DFT results

Calculations on an F atom (bonded to B) of intact adsorbed BF3 on monoclinic HfO$_2$(001) after amination, with bridge-bonded NH$_2$ at 3.8 nm⁻² and bridge-bonded OH at 3.8 nm⁻² (coverage 0.95 per nm²) with HSE06 ΔSCF on r2SCAN+rVV10 geometries (remark: not checked against measurements; the surface is metastable, as it has a lower form) yield an E$_B$(F 1s) − E$_B$(F 1s, F bonded to B in BF$_3$ gas) of -4.40 eV.